| formula | space group | system | method | result |
|---|---|---|---|---|
| Ba2PdCu | R3m | - | r²SCAN+rVV10 | d_NN(Pd–Cu) 2.59 Å; d_NN(Ba–Cu) 3.29 Å; d_NN(Ba–Pd) 3.29 Å |
| rhombohedral Y6SeO12 | R-3, No. 148 | hole trapped by its own lattice distortion | r2SCAN meta-GGA | self-trapping energy E_ST 0.72 eV; level energy relative to the VBM (E − E_VBM) 1.89 eV; lattice distortion energy 1.17 eV |
| monoclinic Al4MgO7 | C2/c, No. 15 | (001)-oriented surface, terminated by O over 2 O, from the bulk band edges | r2SCAN meta-GGA | E_vac − E_CBM 3.3 eV |
| monoclinic PdTa2S6 | C2/m, No. 12 | antisite palladium on the tantalum sublattice | r²SCAN+rVV10 with HSE06 band edges | (0/-) thermodynamic transition level above the valence band edge 0.14 eV; (0/-) thermodynamic transition level below the conduction band edge 0.16 eV |